DFT results

1. spinel Si3N4: DFT-PBEsol energy relative to the P31c structure 77.65 meV/atom
2. β-Sn3N4 (space group P63/m, hexagonal): PET-OMAD-S (machine-learned potential) energy relative to the P31c structure -1.83 meV/atom
3. cubic Ge3N4 (space group I-43d, cubic): PET-OMat-S (machine-learned potential) energy relative to the P31c structure 63.48 meV/atom